First-principles data

[HSE06+D3] ordered AgGaSe1.5S0.5 (C2), neutral S-site vacancy, sulfur chemical potential at its upper limit: formation energy = 2.66 eV
[r2SCAN+rVV10] BeCdSn2P4 (I-4), neutral Cd vacancy, Cd-rich: formation energy = 3.00 eV
[r2SCAN+U] Cs4MnF6 (R-3c), neutral Mn-site vacancy, manganese chemical potential at its upper limit: formation energy = 4.00 eV
[r2SCAN+rVV10] Al5Sb3Te3 (Cm), neutral Te vacancy, Te-rich: formation energy = 3.10 eV